formula  system  method  remark  smallest Ga-Ru spacing around the Ga solute [angstrom]  smallest Ga-Mo spacing around the Ga solute [angstrom]  Q_Bader(Ga solute) [e]  Voronoi volume of the Ga solute [Å3]
Ga at the coincidence boundary between Mo (110) and Ru (0001)  most stable site, one solute atom per 1.05 nm², matched at 15:16 surface cells, rotated by 24.7°, Ru strained by 3% and 0.9%  DFT (r2SCAN)  an idealized interface, with no sites tried inside the Ru  2.50  2.63  -0.16  15.9